Simulation summary

the gas-phase reaction Mo((CH3)3CN)2(N(CH3)2)2 + SiH3OH → Mo((CH3)3CN)2(N(CH3)2)(OSiH3) + HN(CH3)2, second reactant: a molecular model of a lone silanol, in its smallest model; surface modeled: silica
functional: transition-state theory with Eckart tunneling on ωB97M-V//ωB97X-D3(BJ)
remark: not checked against measurements; overstated, as the saddle lies below the reactants
log10 of the rate constant in cm³ molecule⁻¹ s⁻¹ (100 °C, high-pressure limit): -15.1
log10 of the rate constant in cm³ molecule⁻¹ s⁻¹ (200 °C, high-pressure limit): -15.4
log10 of the rate constant in cm³ molecule⁻¹ s⁻¹ (300 °C, high-pressure limit): -15.5
log10 of the rate constant in cm³ molecule⁻¹ s⁻¹ (400 °C, high-pressure limit): -15.5

rutile GeO2 (space group P42/mnm), N on O's site next to N on O's site, charge 0, spin 1, about C2h symmetry, nucleus: O with 3 Ge at 1.86 to 1.91 Å, 2.89 Å from the atom with the most spin, mean of 4 alike
functional: HSE06
principal ¹⁷O hyperfine value (smallest in size): 1.11 MHz
principal ¹⁷O hyperfine value (middle in size): 1.37 MHz
principal ¹⁷O hyperfine value (largest in size): 1.69 MHz
core-polarization part of the isotropic ¹⁷O hyperfine coupling: -0.21 MHz

HfAl (space group #63), C–vacancy complex (C_i–V_Al), in a hole beside the vacant site
functional: RPBE + defect scattering theory
remark: not checked against measurements
residual resistivity in the dilute limit (averaged over directions): 32.5 μΩ cm per at.%

gaseous Sn(OH), name: hydroxotin
functional: G0W0@ωB97X-D3(BJ)//ωB97X-D3(BJ)
remark: not checked against measurements
binding energy of occupied level 7 (counted from the highest, with levels of like energy grouped): 16.5 eV
binding energy of occupied level 8 (counted from the highest, with levels of like energy grouped): 16.7 eV
binding energy of occupied level 9 (counted from the highest, with levels of like energy grouped): 29.9 eV

the aqueous oxidation of the Si-Ge bond of Si(OH)3-GeH3 (a cluster model of SiGe) by peracetic acid with HF, 3 further explicit waters, etchant at 1 mol/L, its parts already together, multistep oxidation
functional: ωB97M-V/SMD//B3LYP-D4
remark: this method missed its lab check
Gibbs energy of the reactant complex relative to the separated reactants (25 °C): 15.6 kJ/mol
Gibbs energy of the first transition state relative to the separated reactants (Si-O forms and H transfer, 25 °C): 68.8 kJ/mol
Gibbs energy of the intermediate relative to the separated reactants (adduct, 25 °C): 60.5 kJ/mol
Gibbs energy of the second transition state relative to the separated reactants (Ge-O forms, Si-Ge breaks and O-O breaks, 25 °C): 85.5 kJ/mol
Gibbs energy of the product complex relative to the separated reactants (25 °C): -479.6 kJ/mol

O vacancy with added H and F near the a-Al2O3/a-InGaZnO4 interface, 5.1 Å into the amorphous Al2O3 from interface 1
functional: HSE06
remark: one site in one model
net spin moment (charge state +2): 0.00 μB

monoclinic HfO2, Zr–N complex (Zr_Hf–N_i), charge +2, spin 1/2, about C1 symmetry, nucleus: Hf with 7 O at 2.03 to 2.26 Å and 1 N at 2.93 Å, 2.93 Å from the atom with the most spin
functional: PBEsol on HSE06 geometries
net spin on the atom (in its Voronoi cell): 0.010 electrons

Si(001)-2×1 with adsorbed H on all spectator sites, those unreacted Ge-H bonds that were held in place (1 per cell) around the step GeH3* → GeH* + H2(g) (at the two atoms of one dimer (Ge-GeH3 and Ge-H)), 2.4 nm² cell
functional: finite-field PBEsol
remark: not checked against measurements; each bond is taken as a local mode
summed infrared intensity of their stretches (before the step, field normal to the surface): 18 km/mol

alpha-Si3N4, Y atom occupying a Si lattice site (Y_Si), on the 6c site with 4 N neighbours at a mean 1.74 Å
functional: DD-RSH-CAM
remark: an unsure finite-size correction; the carriers may be the host's own; a charge may not be stable; this method missed its lab check
transition level above valence band (-3/-5): 6.87 eV
transition level below conduction band (-3/-5): 0.40 eV

TiN(001)/a-Ta2O5/TiN(001) stack with 5.2 extra O atoms per nm², Ta atom (bonded to 1 N at 1.88 Å and 4 O at 1.90 to 2.04 Å; bonded to the added N; 3.8 Å into the amorphous Ta2O5 from the electrode's outer plane) at N on O's site (2.0 Å into the amorphous Ta2O5 from the electrode's outer plane) in a stack
functional: LAK ΔSCF on r2SCAN geometries
remark: atoms' shifts narrowly missed their lab check; one small model of the interface; the shift's zero is unsure by a few tenths of an eV
core-level Ta 4f binding-energy shift (relative to the mean line 3 to 5.5 Å from the metal in the amorphous Ta2O5 without the defect): -0.77 eV

amorphous oxide of In and Ga in the atomic ratio 3:1, In atom (bonded to 5 O and 1 H; to 5 O without the defect; 1.88 Å from the defect) at interstitial H (charge -1; as H on metal; nearest metals In at 1.8 Å, In at 1.9 Å, In at 3.0 Å, In at 3.1 Å and In at 3.1 Å)
functional: HSE06 on r2SCAN geometries
remark: such values missed their lab check, which had only other elements; a learned potential made the glass; usually not the lowest form at this charge
quadrupole coupling C_Q of ¹¹⁵In: -247 MHz

subsurface interstitial H under the Si-terminated ZrSi2(021) surface, axes c < a < b, 1.6 H atoms/nm², most stable site up to 2.58 Å deep
functional: RPBE on rescaled rev-vdW-DF2 geometries
remark: the same calculation in rev-vdW-DF2 missed its lab check on pure metals
absorption energy (H taken from gaseous ½ H2, negative if exothermic): 0.52 eV
energy relative to H on the surface: 0.89 eV

2H-MoSe2 (space group #194), Fe in an interstitial position (Fe_i), in the growth that favours it most, with chemical potentials relative to the elements of 0 eV for Fe
functional: r2SCAN+rVV10 with HSE06 band edges
remark: a lower state may be missing; not checked against measurements
formation energy with Fermi level at valence band top (charge +2): 1.21 eV
formation energy with Fermi level at valence band top (charge +1): 1.42 eV
formation energy with Fermi level at valence band top (charge 0): 2.35 eV
formation energy with Fermi level at valence band top (charge -1): 3.56 eV
formation energy with Fermi level at valence band top (charge -2): 5.14 eV
formation energy with Fermi level in mid gap: 2.11 eV

Pd2Si (space group P-62m), Mo migration by the vacancy mechanism, on Pd's site, paired with a vacancy of Pd
functional: r²SCAN
remark: this method missed its lab check
activation energy of diffusion at a fixed vacancy concentration: 1.34 eV

bond-breaking step MoOF4* → MoOF3* + fluorine adatom on molybdenum (110) with a preadsorbed CH3 density of 7.1 nm⁻², 1.12 nm² cell
functional: rev-vdW-DF2
remark: this method missed its lab check on clean surfaces' barriers; the layer rearranges into a higher form than its reference, and a lower one may exist; the barrier may be too high, as the path starts above the reactants' lowest state
activation barrier from the adsorbed reactant: 0.44 eV

monolayer SnGeS2 in the SnS structure, Ge and S on top, Sn and S at the bottom, relaxed from a polar start
functional: r²SCAN
remark: not checked against measurements
valence band maximum relative to the vacuum above: -5.459 eV
conduction band minimum relative to the vacuum above: -3.732 eV

amorphous Ga2O3, Ga atom (bonded to 4 O; 3.37 Å from the defect) at an O vacancy holding one H (charge -1; as H on metal; the missing O was bonded to 3 Ga; nearest metals Ga at 1.6 Å, Ga at 1.9 Å, Ga at 2.1 Å, Ga at 3.2 Å and Ga at 3.4 Å)
functional: r²SCAN
remark: not checked against measurements; a learned potential made the glass; metals trap two of the electrons; without the cell's charged background, about 0.2 eV higher per unit of positive charge; with the core hole its sign may differ
initial-state Ga 1s binding-energy shift (relative to its element's mean in the defect-free film): -0.22 eV
initial-state Ga 1s binding-energy shift (relative to the same atom without the defect): 0.00 eV

hydroxylated (101) surface of α-cristobalite SiO2, 4.9 OH nm⁻², all single silanols, reaction O-SiMe2(OMe)* + O3 → O-SiMe(OMe)(OOOMe)* (oxidant's insertion; following O-H* + SiMe2(OMe)2 → O-SiMe2(OMe)* + MeOH; the grafted Si is bonded to one O of the surface), 1.63 nm² cell
functional: rev-vdW-DF2//r2SCAN+rVV10
remark: not checked against measurements; a lower path may exist; one determinant describes ozone poorly
activation barrier (from the adsorbed state): 1.02 eV
transition-state energy (relative to the separated reactants): 0.75 eV
reverse barrier: 3.48 eV
overall barrier (largest rise from any state to a later one): 1.02 eV

GaN(10-10) with one NH2 on each top Ga and one H on each top N, after adsorption of 6.1 HF per nm², removal of one surface atom as NH3(g), 0.99 nm² cell
functional: r2SCAN+rVV10
remark: not checked against measurements; an upper bound
removal energy (at the easiest site found, with any ligands taken from the surface): 0.58 eV

gas-phase dissociative ionization e⁻ + SbH2(OtBu) → SbH2 + OtBu⁺ (rearranged) + 2 e⁻
functional: PBE0-D3(BJ)//ωB97X-D3(BJ)
remark: not checked against measurements
thermochemical threshold energy at 0 K: 8.49 eV

RhSi (space group #62), Fe atom occupying a Rh lattice site (Fe_Rh)
functional: RPBE on r2SCAN geometries
remark: not checked against measurements
solution energy (against bulk Fe and bulk Rh): 1.21 eV

the transition state of the gas-phase reaction Hf(CH3)2Cp2 + HOSiH2OSiH2OH → Hf(OSiH2OSiH2OH)(CH3)2Cp + CpH, singlet path, step 2 of 2; path: direct proton transfer from the second OH; second reactant: a molecular model of a pair of neighbouring silanols; surface modeled: silica
functional: ωB97X-D3(BJ)
Hf-O distance (bond that the reaction forms): 2.27 Å
Hf-O Mayer bond order (bond that the reaction forms): 0.44
H-C distance (bond that the reaction forms): 1.11 Å
H-C Mayer bond order (bond that the reaction forms): 0.91
H-O distance (bond that the reaction forms): 1.22 Å
H-O Mayer bond order (bond that the reaction forms): 0.44

w-AlN, Co atom occupying an Al lattice site (Co_Al), charge +1, 5 unpaired electrons
functional: HSE06
distance from Co to N (the 3 nearest N): 1.89 Å
stretching force constant between Co and N (the 3 nearest N): 7.9 eV/Å²
distance from Co to N (the 4th nearest N): 1.90 Å
stretching force constant between Co and N (the 4th nearest N): 6.9 eV/Å²

zinc-blende CdTe (space group F-43m), P on Te's site next to a vacancy of Te, charge +1, Cs symmetry
functional: r²SCAN
mean distance from P to 4 Cd neighbours (for the defect's P, 64-site cell, one k-point): 2.500 Å
net spin moment: 0 μB

(110) surface of aluminum, initially bare, with 1.1 bromine atoms added per square nanometer, recoil ejection of AlBr from the surface, kick along the outward normal to the group AlBr as a whole, which has 7 Al-Al bonds to the surface and whose Al lies 2.32 Å below the highest atom, 0.90 nm² cell at 0 K
functional: r2SCAN+rVV10 on r2SCAN geometries
remark: the same calculation in r2SCAN missed its lab check on differences between elements' cohesive energies
frozen-atom removal energy (to take neutral AlBr far away with every atom frozen): 2.70 eV

Pb2ZrTiO6 (space group #160), Ag in an interstitial position (Ag_i)
functional: r²SCAN
remark: the spin is unsure; a lower state may be missing
unpaired electrons (charge +3): 0.0
unpaired electrons (charge +2): 1
unpaired electrons (charge +1): 0.0
unpaired electrons (charge -1): 0.0

α-PbO2-type polymorph of TiO2 with 1 Sb-for-Ti and 1 N-for-O substitutions in 16 f.u., lowest arrangement found, stress-free
functional: LDA
remark: the same calculation in r2SCAN+rVV10 missed its lab check; these methods wrongly put other TiO2 phases below rutile; the α-PbO2-type cell's phonons weren't tested
energy relative to the rutile phase: -29.9 meV per formula unit

monoclinic ZrO2, Si–Y complex (Si_Zr–Y_Zr), charge 0, spin 1/2, about C1 symmetry, nucleus: Zr with 7 O at 2.05 to 2.27 Å, 2.27 Å from the atom with the most spin
functional: HSE06
remark: a lower, rearranged state exists
quadrupole coupling eQVzz/h of ⁹¹Zr: -27.4 MHz
field-gradient asymmetry η: 0.50
net spin on the atom (in its Voronoi cell): -0.006 electrons
net s spin on the atom (in its PAW sphere): -0.001 electrons
net p spin on the atom (in its PAW sphere): -0.001 electrons
net d spin on the atom (in its PAW sphere): -0.004 electrons

C (space group #227), Al–N complex (Al_C–N_C), in its lowest form at each charge
functional: HSE06
transition level above the valence band top at a hydrostatic volume change of -1.5% (0/-1): 4.876 eV
transition level above the valence band top at a hydrostatic volume change of +1.5% (0/-1): 4.694 eV
transition level above the valence band top at -2% biaxial strain in the (001) plane in the most favourable orientation (0/-1): 4.591 eV
transition level above the valence band top at +2% biaxial strain in the (001) plane in the most favourable orientation (0/-1): 4.193 eV
transition level above the valence band top at -1% strain under uniaxial stress along [110] in the most favourable orientation (0/-1): 4.726 eV
transition level above the valence band top at +1% strain under uniaxial stress along [110] in the most favourable orientation (0/-1): 4.567 eV

amorphous InGaZnO4 of low density (4.75 g/cm³), O atom (neighbours Ga at 1.88 Å (which has 4 O), In at 2.03 Å (5 O), In at 2.11 Å (3 O); 3.15 Å from the defect) at an O vacancy (charge 0; the missing O was bonded to 1 In and 2 Ga; nearest metals In at 1.6 Å, Ga at 1.6 Å, Ga at 2.5 Å, Ga at 3.3 Å and Ga at 3.6 Å), 1 eV broadening, energy scale calibrated to ZnO's measured peak
functional: LAK with a full core hole on r2SCAN geometries
remark: not checked against measurements; a learned potential made the glass; includes a lasting rearrangement of the glass
peak cross-section of the O K-edge absorption (1st of 4 peaks): 0.92 Mb
peak cross-section of the O K-edge absorption (2nd of 4 peaks): 0.99 Mb
peak cross-section of the O K-edge absorption (3rd of 4 peaks): 0.48 Mb
peak cross-section of the O K-edge absorption (4th of 4 peaks): 0.45 Mb

4H-SiC(000-1), with one H on each top C atom, after adsorbing 6.1 H per nm², 0.98 nm² cell
functional: r2SCAN+rVV10
remark: a rebuilt layer, which a real surface needn't reach; from a provisional projection; on the hexagonally stacked one of this polytype's two terraces
mean ICOHP of the intact back bonds to C before the modification (lifted surface Si bonded to 3 H of the added atoms): -7.27 eV
mean ICOHP of the intact back bonds to C after the modification (lifted surface Si bonded to 3 H of the added atoms): -6.70 eV

Fe6 cluster adsorbed on clean TiC(100), lowest form found, unreacted with the surface
functional: RPBE
remark: the same calculation in r2SCAN+rVV10 missed its lab check; its magnetic state differs between methods
binding energy per atom against isolated adatoms (positive if bound): 0.76 eV
energy to detach one atom as an isolated adatom: 0.51 eV
energy per atom relative to the bulk metal: 0.92 eV
binding energy per atom against free atoms (positive if bound): 3.35 eV
energy to split into adsorbed clusters of 4 and 2 atoms: 0.93 eV
energy to split into adsorbed clusters of 3 and 3 atoms: 1.55 eV